Simulation summary

formula & symmetry & system & functional & remark & result \\
\hline
protonolysis reaction Sn(CH$_3$)$_3$F(g) + HF(g) → Sn(CH$_3$)$_2$F$_2$(g) + CH$_4$(g) & - & - & ωB97X-D3(BJ) & - & activation entropy at 298 K and 1 bar (from separated reactants, singlet path) -143.0 J/(mol K); zero-point contribution to the activation enthalpy (from separated reactants, singlet path) -0.5 kJ/mol \\
NiAl & Pm$\bar{3}$m & vanadium incorporated on the nickel sublattice & r2SCAN & - & Bader charge of V 0.02 e; magnetic moment of V 2.02 μB; relaxation volume 6.5 Å³; shortest V-Al distance 2.56 Å; shortest V-Ni distance 2.83 Å \\
amorphous multicomponent oxide with In, Ga and Zn cations in a mole ratio of 1:3:6 & - & O atom (bonded to 1 Ga and 3 Zn; to 3 Zn without the defect; 2.62 Å from the defect) at interstitial H (charge -1; as a hydroxyl; nearest metals Zn at 2.5 Å, Ga at 2.5 Å, Zn at 2.5 Å, Ga at 2.7 Å and Zn at 3.0 Å) & LAK on r²SCAN geometries & such values missed their lab check; a learned potential made the glass; metals trap two of the electrons, and in HSE06 such forms are almost never as stable as charge +1; includes a lasting rearrangement of the glass; the sign means little, as η is near 1 & quadrupole coupling C_Q of ¹⁷O -2.57 MHz \\
perovskite CaTiO3 with 1 Bi for Ca and 1 Li for Ca in 8 formula units & - & lowest arrangement found, stress-free, space group Pm, pseudocubic axes a ≤ b ≤ c, single domain at 0 K and fixed strain & r²SCAN+rVV10 with PBEsol's Born charges and ε∞ & this method missed its lab check; the perovskite cell's tilts and polarity may come from its cation order; the cell is polar, so this may be a frozen ferroelectric's response; r2SCAN+rVV10 overestimates undoped CaTiO3's permittivity & lowest principal static permittivity 52.7; middle principal static permittivity 142; highest principal static permittivity 180 \\
indium interstitial near the heterointerface of an amorphous Al$_2$O$_3$ film on amorphous InGaZn$_4$O$_7$ & - & 1.6 Å into amorphous InGaZn$_4$O$_7$ from interface 2, bonded to 5 O at charge +3 and to 4 O + 1 Zn at charge +1 & TASK & one site in one model; one charge is only metastable; the glass itself may hold the carrier; includes a wider rearrangement of the stack; the defect moves or rebonds away from this site; not converged with the cell's size; its depth differs with its charge; the same calculation in HSE06 missed its lab check & transition level above valence band of amorphous InGaZn4O7 (+3/+2) 2.36 eV \\
gas-phase conversion of ZrCl$_4$ to Zr(SiCl$_3$)Cl$_3$ via silylation by Si$_2$Cl$_6$ with release of SiCl$_4$ & - & - & transition-state theory with Eckart tunneling on PBE0-D3(BJ)//ωB97X-D3(BJ) & not checked against measurements & log10 of the rate constant in cm³ molecule⁻¹ s⁻¹ (100 °C, high-pressure limit) -39.5; log10 of the rate constant in cm³ molecule⁻¹ s⁻¹ (200 °C, high-pressure limit) -34.4; log10 of the rate constant in cm³ molecule⁻¹ s⁻¹ (300 °C, high-pressure limit) -31.0; log10 of the rate constant in cm³ molecule⁻¹ s⁻¹ (400 °C, high-pressure limit) -28.6 \\
free-standing HfO$_2$ slab (parent phase: polar orthorhombic Pca21, orientation: (111), cation layers: 6) & - & polar axis c, with 1 × (OH⁻ added on the positive face and H⁺ added on the negative face), doped with 1 Ti for Hf per 45 Å² cell, dopants in the middle layers & r²SCAN on r²SCAN+rVV10 geometries & not checked against measurements & solution energy (taking up rutile TiO2 and giving off monoclinic HfO2) 0.398 eV per Ti \\
reaction HI* → H* + I* on Mo(110) precovered with 1.1 PhMe per nm² & - & lateral cell area: 1.75 nm² & harmonic transition-state theory on rev-vdW-DF2 & this method missed its lab check on clean surfaces' barriers & log10 of the forward rate constant in s⁻¹ (200 °C) 12.7; log10 of the forward rate constant in s⁻¹ (300 °C) 12.7; log10 of the forward rate constant in s⁻¹ (400 °C) 12.7; log10 of the backward rate constant in s⁻¹ (300 °C, per site at unit coverages) -9.0 \\
protonolysis reaction MoH$_2$(O)Cl$_2$(g) + H$_2$(g) → MoH$_3$(O)Cl(g) + HCl(g) & - & - & ωB97X-D3(BJ) & - & reaction entropy at 298 K and 1 bar 25.6 J/(mol K); zero-point contribution to the reaction enthalpy 6.5 kJ/mol \\
aminated monoclinic HfO2(001), with 3.8 bridging NH2 and 3.8 bridging OH per nm², then modified (added HCl: 5.7 per nm²) & - & recoil ejection of Cl from the surface, kick along the outward normal to the Cl atom, which has no covalent bonds to the surface and lies 0.08 Å below the highest atom, 1.06 nm² cell at 0 K, one trajectory after a recoil of 1.248 eV, the departing fragment being the kicked atoms with any ligands that hung on them, less any that have broken away & r²SCAN molecular dynamics & may be off, as the trajectory didn't conserve energy well & kinetic energy of the departing fragment along the normal (at 221.8 fs) 0.22 eV \\
Al(C$_2$H$_5$)$_3$ adsorbed on (111)-oriented, Al/Sc-terminated Al$_3$Sc after prior adsorption of 5.2 I atoms per nm² & - & lateral cell area: 1.16 nm² & rev-vdW-DF2 & this method missed its lab check on clean surfaces & adsorption energy (negative if bound) -0.72 eV \\
amorphous In-Ga-Zn oxide (In:Ga:Zn = 1:4:1) & - & O atom (bonded to 3 Ga at 1.84 to 1.98 Å), defect-free, quenched sample 8 & r2SCAN & such values missed their lab check; a learned potential made the glass & quadrupole coupling C_Q of ¹⁷O 5.56 MHz; field-gradient asymmetry η 0.55 \\